Simulation summary

crystal  case  functional  remark  electronic energy of the singlet relative to the triplet [eV]
gaseous CoCp(CO)(OH2)  name: aqua(carbonyl)(cyclopentadienyl)cobalt  r2SCAN-D4//ωB97X-D3(BJ)  the singlet is spin-contaminated, so the true gap may differ much; a ground state's spin is unsure  0.20